{"formula": "bulk MnCl₂ crystal", "sg": "R-3m", "case": "etch reaction MnCl2(s) + 2 SMe2(g) → MnCl2(SMe2)2(g)", "xc": "ωB97M-V//r²SCAN+rVV10", "remark": "only r2SCAN+rVV10 has a lab check's verdict", "overall energy of reaction per atom etched [eV]": 0.64}
{"formula": "Pt(CH₃)(CO)₂(ads) → Pt(CH₃)(CO)(ads) + CO(ads) on Pt(111)", "xc": "harmonic transition-state theory on r²SCAN+rVV10//rev-vdW-DF2", "remark": "the same calculation in rev-vdW-DF2 missed its lab check on barriers", "log10 k_b (s⁻¹ per site, unit coverages) at 300 °C": 8.4}
{"formula": "layered hexagonal (held flat) AlN with Ca on 16.7% of the cation sites and Hf on 16.7% of the cation sites", "case": "clamped to the wurtzite phase's (0001) plane at -1% biaxial strain, one quasi-random Al32Ca8Hf8N48 cell", "xc": "r²SCAN", "remark": "not checked against measurements", "a-axis lattice parameter [Å]": 3.269, "unit-cell parameter c [Å]": 4.759}
{"formula": "beta-Ga₂O₃", "case": "N–H defect pair (N_O–Hᵢ), oxygen site having 3 gallium neighbours, mean distance 1.87 Å, excess of spin-up over spin-down worth 1 μB at charge +1 and 0 μB at charge 0, charge 0 relaxed to a metastable form", "xc": "r²SCAN + one-dimensional multiphonon theory with HSE06 coupling", "remark": "one charge is never the lowest (negative U); other routes probably dominate; such values missed their lab check badly, and real capture can be far faster", "σ_n (direct multiphonon, 300 K, q = +1) [cm²]": 8.3e-17}